Sn2BaAsN (space group No. 12)
functional: r²SCAN
net moment: 0.00 μB/atom

Hg8Pd5Te2 (space group No. 115)
functional: r2SCAN+rVV10
net moment: 0.00 μB/atom

RaRuO4 (space group I41/amd)
functional: r²SCAN
net moment: 0.00 μB/atom

NbCo2Si (space group No. 36)
functional: r²SCAN
remark: the magnetic order is undecided
net moment: 0.45 μB/atom